DFT results

- Rb3KZn2Pb2 (Pm, no. 6), (001) plane strained biaxially by -2.25%, remaining dimensions unchanged: PET-OMAD-S (machine-learned potential) strain energy per atom 3.029 meV atom⁻¹, avg. in-plane stress (+ = tension) -0.576 GPa
- Ti3TaAl2C2 (P3m1, no. 156), (10-10) in-plane biaxial strain of -0.75%: PET-OMAD-S (machine-learned potential) strain energy per atom 1.504 meV atom⁻¹, avg. in-plane stress (+ = tension) -2.418 GPa